revTPSS gives Ti5Al (P-62m) a computed energy gap of 0.0 eV.
HSEsol predicts that Ba2O2Se2Sn (P2_1/m) has a computed energy gap of 2.5 eV.